3L WS2 (AbA/CaC/AcA), stacking written from the bottom layer up, anion sites capitalized | LDA (remark: not checked against measurements) | lattice constant (fixed at the lone layer's) 3.131 Å | electrostatic potential step (vacuum above minus below) 79.3 mV | out-of-plane 2D polarization (positive upward) 0.702 pC/m